Ba2ZnIn4Ga3 (space group P-4m2) was studied in DFT-r2SCAN, where its unscreened plasma energy of the conduction electrons equals 3.95 eV, its unscreened plasma energy (minimum over polarisation directions) equals 2.63 eV, its lowest bulk plasmon energy equals 11.13 eV, its plasmonic figure of merit −ε′/ε″ at 633 nm equals 0.03, its α_s (opaque sample) equals 38 % and its daylight transmission at 10 nm thickness equals 17 %.
orthorhombic PtTa8 (space group Fmmm, #69) was studied in DFT-r2SCAN, where its unscreened plasma energy of the conduction electrons equals 4.41 eV, its unscreened plasma energy (minimum over polarisation directions) equals 4.20 eV, its lowest bulk plasmon energy equals 22.07 eV, its plasmonic figure of merit −ε′/ε″ at 633 nm equals 0.28, its α_s (opaque sample) equals 34 % and its daylight transmission at 10 nm thickness equals 18 %.
Within DFT-r2SCAN, tetragonal Al6Au2Ca2Si3 (space group I4mm, #107) is found to have an unscreened plasma energy of the conduction electrons of 3.86 eV, an unscreened plasma energy (minimum over polarisation directions) of 1.52 eV, a lowest bulk plasmon energy of 14.70 eV, an α_s (opaque sample) of 41 %, a daylight transmission at 10 nm thickness of 19 % and a spectral width of the hyperbolic regime of 0.00 eV.
Within DFT-r2SCAN, hexagonal GaNb2Ti2C3 (space group P63/mmc, #194) is found to have an unscreened plasma energy of the conduction electrons of 2.97 eV, a lowest bulk plasmon energy of 17.67 eV, an α_s (opaque sample) of 43 %, a daylight transmission at 10 nm thickness of 19 %, a spectral width of the hyperbolic regime of 0.00 eV and a mean imaginary part of the interband dielectric function from 800 to 2500 nm of 35.
orthorhombic Zr4BN (space group Imma, #74) was studied in DFT-r2SCAN, where its unscreened plasma energy of the conduction electrons equals 2.61 eV, its unscreened plasma energy (minimum over polarisation directions) equals 2.42 eV, its lowest bulk plasmon energy equals 16.08 eV, its plasmonic figure of merit −ε′/ε″ at 633 nm equals 0.24, its α_s (opaque sample) equals 45 % and its daylight transmission at 10 nm thickness equals 35 %.
tetragonal ZnRu2Mg (space group P4mm, #99) was studied in DFT-r2SCAN, where its unscreened plasma energy of the conduction electrons equals 2.56 eV, its unscreened plasma energy (minimum over polarisation directions) equals 1.63 eV, its lowest bulk plasmon energy equals 11.43 eV, its α_s (opaque sample) equals 39 %, its daylight transmission at 10 nm thickness equals 10 % and its spectral width of the hyperbolic regime equals 0.00 eV.
CaY2Al (space group P4/mmm) was studied in DFT-r2SCAN, where its unscreened plasma energy of the conduction electrons equals 2.96 eV, its unscreened plasma energy (minimum over polarisation directions) equals 2.76 eV, its lowest bulk plasmon energy equals 11.62 eV, its plasmonic figure of merit −ε′/ε″ at 633 nm equals 0.32, its α_s (opaque sample) equals 43 % and its daylight transmission at 10 nm thickness equals 33 %.
Within DFT-r2SCAN, RuGa6 (space group Cmcm) is found to have an unscreened plasma energy of the conduction electrons of 3.22 eV, an unscreened plasma energy (minimum over polarisation directions) of 2.45 eV, a lowest bulk plasmon energy of 14.98 eV, an α_s (opaque sample) of 38 %, a daylight transmission at 10 nm thickness of 11 % and a spectral width of the hyperbolic regime of 0.00 eV.
Hf2Ru5B2As (space group P4/mbm) was studied in DFT-r2SCAN, where its unscreened plasma energy of the conduction electrons equals 2.92 eV, its unscreened plasma energy (minimum over polarisation directions) equals 1.70 eV, its lowest bulk plasmon energy equals 23.57 eV, its α_s (opaque sample) equals 51 %, its daylight transmission at 10 nm thickness equals 19 % and its spectral width of the hyperbolic regime equals 0.00 eV.
Within DFT-r2SCAN, hexagonal BiHfMg14 (space group P-6m2, #187) is found to have an unscreened plasma energy of the conduction electrons of 3.75 eV, an unscreened plasma energy (minimum over polarisation directions) of 3.03 eV, a lowest bulk plasmon energy of 11.52 eV, a plasmonic figure of merit −ε′/ε″ at 633 nm of 0.84, an α_s (opaque sample) of 24 % and a daylight transmission at 10 nm thickness of 17 %.
Within DFT-r2SCAN, monoclinic Pb4La3Li2 (space group C2/m, #12) is found to have an unscreened plasma energy of the conduction electrons of 2.31 eV, an unscreened plasma energy (minimum over polarisation directions) of 1.96 eV, a lowest bulk plasmon energy of 12.19 eV, an α_s (opaque sample) of 50 %, a daylight transmission at 10 nm thickness of 24 % and a spectral width of the hyperbolic regime of 0.00 eV.
Within DFT-r2SCAN, tetragonal Zn8Au (space group I4/mmm, #139) is found to have an unscreened plasma energy of the conduction electrons of 8.91 eV, an unscreened plasma energy (minimum over polarisation directions) of 8.51 eV, a lowest bulk plasmon energy of 11.57 eV, a plasmonic figure of merit −ε′/ε″ at 633 nm of 3.0, an α_s (opaque sample) of 11 % and a daylight transmission at 10 nm thickness of 20 %.
Within DFT-r2SCAN, tetragonal Ta4GeP (space group P4/mcc, #124) is found to have an unscreened plasma energy of the conduction electrons of 3.36 eV, an unscreened plasma energy (minimum over polarisation directions) of 3.20 eV, a lowest bulk plasmon energy of 21.17 eV, an α_s (opaque sample) of 43 %, a daylight transmission at 10 nm thickness of 21 % and a spectral width of the hyperbolic regime of 0.00 eV.
La5PdAg2 (space group Pbam) was studied in DFT-r2SCAN, where its unscreened plasma energy of the conduction electrons equals 2.16 eV, its unscreened plasma energy (minimum over polarisation directions) equals 1.83 eV, its lowest bulk plasmon energy equals 10.78 eV, its plasmonic figure of merit −ε′/ε″ at 633 nm equals 0.53, its α_s (opaque sample) equals 38 % and its daylight transmission at 10 nm thickness equals 32 %.
tetragonal Cu2Ni5Fe (space group I4/mmm, #139) was studied in DFT-r2SCAN, where its unscreened plasma energy of the conduction electrons equals 6.04 eV, its lowest bulk plasmon energy equals 11.20 eV, its plasmonic figure of merit −ε′/ε″ at 633 nm equals 0.61, its α_s (opaque sample) equals 30 %, its daylight transmission at 10 nm thickness equals 20 % and its spectral width of the hyperbolic regime equals 0.00 eV.
Within DFT-r2SCAN, orthorhombic InPd5Y12 (space group Immm, #71) is found to have an unscreened plasma energy of the conduction electrons of 1.64 eV, an unscreened plasma energy (minimum over polarisation directions) of 1.50 eV, a lowest bulk plasmon energy of 11.86 eV, a plasmonic figure of merit −ε′/ε″ at 633 nm of 0.22, an α_s (opaque sample) of 42 % and a daylight transmission at 10 nm thickness of 29 %.
tetragonal Al2InAg2 (space group P4/mbm, #127) was studied in DFT-r2SCAN, where its unscreened plasma energy of the conduction electrons equals 6.47 eV, its lowest bulk plasmon energy equals 12.52 eV, its plasmonic figure of merit −ε′/ε″ at 633 nm equals 0.99, its α_s (opaque sample) equals 21 %, its daylight transmission at 10 nm thickness equals 13 % and its spectral width of the hyperbolic regime equals 0.00 eV.
Within DFT-r2SCAN, rhombohedral TaZr3Sc4N8 (space group R-3m, #166) is found to have an unscreened plasma energy of the conduction electrons of 5.86 eV, an unscreened plasma energy (minimum over polarisation directions) of 5.13 eV, a lowest bulk plasmon energy of 2.56 eV, an extent of the optically clear region above the plasmon energy of 0.13 eV, a plasmonic figure of merit −ε′/ε″ at 633 nm of 3.8 and an α_s (opaque sample) of 27 %.
orthorhombic Co3Fe5 (space group Cmmm, #65) was studied in DFT-r2SCAN, where its unscreened plasma energy of the conduction electrons equals 6.12 eV, its lowest bulk plasmon energy equals 6.96 eV, its plasmonic figure of merit −ε′/ε″ at 633 nm equals 0.04, its α_s (opaque sample) equals 38 %, its daylight transmission at 10 nm thickness equals 24 % and its spectral width of the hyperbolic regime equals 0.00 eV.
hexagonal Zn2Au3Pd3 (space group P-62m, #189) was studied in DFT-r2SCAN, where its unscreened plasma energy of the conduction electrons equals 6.34 eV, its plasmonic figure of merit −ε′/ε″ at 633 nm equals 0.33, its α_s (opaque sample) equals 34 %, its daylight transmission at 10 nm thickness equals 29 %, its spectral width of the hyperbolic regime equals 0.00 eV and its mean imaginary part of the interband dielectric function from 800 to 2500 nm equals 26.
Within DFT-r2SCAN, cubic AlCr6Ge (space group Pm-3, #200) is found to have an unscreened plasma energy of the conduction electrons of 2.16 eV, a lowest bulk plasmon energy of 19.64 eV, an α_s (opaque sample) of 46 %, a daylight transmission at 10 nm thickness of 19 % and a mean imaginary part of the interband dielectric function from 800 to 2500 nm of 34.
cubic ZnIrZrSc (space group F-43m, #216) was studied in DFT-r2SCAN, where its unscreened plasma energy of the conduction electrons equals 2.81 eV, its lowest bulk plasmon energy equals 14.41 eV, its plasmonic figure of merit −ε′/ε″ at 633 nm equals 0.11, its α_s (opaque sample) equals 48 %, its daylight transmission at 10 nm thickness equals 40 % and its mean imaginary part of the interband dielectric function from 800 to 2500 nm equals 37.
AuCu3-type Ga3Ho was studied in DFT-r2SCAN, where its unscreened plasma energy of the conduction electrons equals 7.25 eV, its lowest bulk plasmon energy equals 14.41 eV, its plasmonic figure of merit −ε′/ε″ at 633 nm equals 0.36, its α_s (opaque sample) equals 28 %, its daylight transmission at 10 nm thickness equals 12 % and its mean imaginary part of the interband dielectric function from 800 to 2500 nm equals 31.
Within DFT-r2SCAN, monoclinic Sn3Rh2Y2 (space group C2/m, #12) is found to have an unscreened plasma energy of the conduction electrons of 3.72 eV, an unscreened plasma energy (minimum over polarisation directions) of 3.12 eV, a lowest bulk plasmon energy of 14.52 eV, an α_s (opaque sample) of 46 %, a daylight transmission at 10 nm thickness of 27 % and a spectral width of the hyperbolic regime of 0.00 eV.
Ba5Zn3 (space group P4/mmm) was studied in r²SCAN+rVV10, where its unscreened plasma energy of the conduction electrons equals 3.37 eV, its unscreened plasma energy (minimum over polarisation directions) equals 2.60 eV, its lowest bulk plasmon energy equals 7.65 eV, its plasmonic figure of merit −ε′/ε″ at 633 nm equals 0.56, its α_s (opaque sample) equals 41 % and its daylight transmission at 10 nm thickness equals 39 %.
Within DFT-r2SCAN, tetragonal AgMgBaGe2 (space group I-4m2, #119) is found to have an unscreened plasma energy of the conduction electrons of 3.99 eV, an unscreened plasma energy (minimum over polarisation directions) of 3.69 eV, a lowest bulk plasmon energy of 12.20 eV, an α_s (opaque sample) of 53 %, a daylight transmission at 10 nm thickness of 34 % and a spectral width of the hyperbolic regime of 0.00 eV.
orthorhombic Ga2Sc5Ge2 (space group Cmce, #64) was studied in DFT-r2SCAN, where its unscreened plasma energy of the conduction electrons equals 2.20 eV, its unscreened plasma energy (minimum over polarisation directions) equals 2.07 eV, its lowest bulk plasmon energy equals 15.22 eV, its plasmonic figure of merit −ε′/ε″ at 633 nm equals 0.02, its α_s (opaque sample) equals 47 % and its daylight transmission at 10 nm thickness equals 35 %.
hexagonal Ir3CaB2 (space group P6/mmm, #191) was studied in DFT-r2SCAN, where its unscreened plasma energy of the conduction electrons equals 4.20 eV, its lowest bulk plasmon energy equals 18.81 eV, its α_s (opaque sample) equals 52 %, its daylight transmission at 10 nm thickness equals 27 %, its spectral width of the hyperbolic regime equals 0.00 eV and its mean imaginary part of the interband dielectric function from 800 to 2500 nm equals 19.
Within DFT-r2SCAN, orthorhombic ZrHfP (space group Pnma, #62) is found to have an unscreened plasma energy of the conduction electrons of 3.02 eV, an unscreened plasma energy (minimum over polarisation directions) of 2.26 eV, a lowest bulk plasmon energy of 18.88 eV, an α_s (opaque sample) of 47 %, a daylight transmission at 10 nm thickness of 25 % and a spectral width of the hyperbolic regime of 0.00 eV.
Within DFT-r2SCAN, L12 AlCo3 is found to have an unscreened plasma energy of the conduction electrons of 4.56 eV, a lowest bulk plasmon energy of 19.26 eV, a plasmonic figure of merit −ε′/ε″ at 633 nm of 0.43, an α_s (opaque sample) of 38 %, a daylight transmission at 10 nm thickness of 30 % and a mean imaginary part of the interband dielectric function from 800 to 2500 nm of 45.
tetragonal Ga4MgSr2Ge3 (space group P-4m2, #115) was studied in DFT-r2SCAN, where its unscreened plasma energy of the conduction electrons equals 3.84 eV, its unscreened plasma energy (minimum over polarisation directions) equals 3.26 eV, its lowest bulk plasmon energy equals 13.15 eV, its α_s (opaque sample) equals 38 %, its daylight transmission at 10 nm thickness equals 17 % and its spectral width of the hyperbolic regime equals 0.00 eV.
Within DFT-r2SCAN, cubic Al4Pt4Sr3 (space group I-43m, #217) is found to have an unscreened plasma energy of the conduction electrons of 3.22 eV, a lowest bulk plasmon energy of 10.80 eV, a plasmonic figure of merit −ε′/ε″ at 633 nm of 0.00, an α_s (opaque sample) of 41 %, a daylight transmission at 10 nm thickness of 25 % and a mean imaginary part of the interband dielectric function from 800 to 2500 nm of 32.